* gaseous AlMe2Cl(C2H4): PBE0-D3(BJ) magnitude of the dipole moment 3.52 D, highest occupied molecular orbital (HOMO) energy -7.52 eV, calculated HOMO/LUMO gap, ΔEH-L 6.19 eV, E_ZPE 331.9 kJ/mol, standard entropy S° at 298 K 420 J/(mol K), harmonic frequency of the strongest IR band 695 cm-1
* gaseous IrCl2I: ωB97X-D3(BJ) permanent electric dipole moment (μ) 0.01 D
* isolated neutral Cu–Rb atom pair, lowest-lying state found, taken as positive with the positive pole at Rb: scalar-relativistic r2SCAN μ at 1.2 Å separation 5.16 D, μ at 1.3 Å separation 5.48 D, μ at 1.4 Å separation 5.71 D, μ at 1.5 Å separation 5.87 D, μ at 1.6 Å separation 5.98 D, μ at 1.8 Å separation 6.19 D
* gaseous MnH2, name: manganese dihydride: ωB97M-V without VV10//ωB97X-D3(BJ) magnitude of the dipole moment 0.01 D
* gaseous SiH3(hfac), name: (hexafluoroacetylacetonato)silane: ωB97M-V without VV10//ωB97X-D3(BJ) magnitude of the dipole moment 0.84 D
* gaseous InC8H18NO, the monomer of In2(C6H12NO)2(Me)4 (C6H12NO has SMILES CC([O-])=NC(C)(C)C), from the crystal with space group P-1, hypothetical packing copied from the Al analogue: rev-vdW-DF2 net dipole moment 2.44 D, smallest harmonic vibrational wavenumber ν̃_min 26 cm-1
* gaseous SeCl(NH2): PBE0-D3(BJ) magnitude of the dipole moment 2.15 D, highest occupied molecular orbital (HOMO) energy -6.73 eV, calculated HOMO/LUMO gap, ΔEH-L 4.92 eV, E_ZPE 73.3 kJ/mol, standard entropy S° at 298 K 295 J/(mol K), harmonic frequency of the strongest IR band 566 cm-1
* gaseous Te(tBu)Cl: PBE0-D3(BJ) magnitude of the dipole moment 2.86 D, highest occupied molecular orbital (HOMO) energy -6.07 eV, calculated HOMO/LUMO gap, ΔEH-L 4.02 eV, E_ZPE 321.2 kJ/mol, standard entropy S° at 298 K 388 J/(mol K), harmonic frequency of the strongest IR band 3030 cm-1
* gaseous MgBr2: PBE0-D3(BJ) magnitude of the dipole moment 0.00 D, highest occupied molecular orbital (HOMO) energy -8.43 eV, calculated HOMO/LUMO gap, ΔEH-L 6.54 eV, E_ZPE 5.4 kJ/mol, standard entropy S° at 298 K 292 J/(mol K), harmonic frequency of the strongest IR band 527 cm-1
* gaseous BCl2F: ωB97X-D3(BJ) permanent electric dipole moment (μ) 0.28 D
* gaseous Co(O)H2, name: dihydridooxocobalt: ωB97M-V without VV10//ωB97X-D3(BJ) (remark: a species has a lower, rearranged form) magnitude of the dipole moment 3.24 D
* gaseous HfCl4: PBE0-D3(BJ) magnitude of the dipole moment 0.00 D, highest occupied molecular orbital (HOMO) energy -9.70 eV, calculated HOMO/LUMO gap, ΔEH-L 7.60 eV, E_ZPE 12.5 kJ/mol, standard entropy S° at 298 K 368 J/(mol K), harmonic frequency of the strongest IR band 397 cm-1